HSE06 run on alpha-Al2O3 in R-3c, Ta migration by the interstitial mechanism, path: the lowest for long-range travel along one line, charge +2 (remark: a rival form or path lies close; the supercell may bias an open shell's anisotropy; not checked against measurements) finished: rate of change of the diffusion barrier with equibiaxial tensile strain in the (001) plane = -46 meV/%, (∂Em/∂ε)_min over orientations, uniaxial stress along [100], tension positive = -53 meV/%, upper limit over orientations of the slope of hopping barrier versus tensile strain, uniaxial loading along [100] = 21 meV/%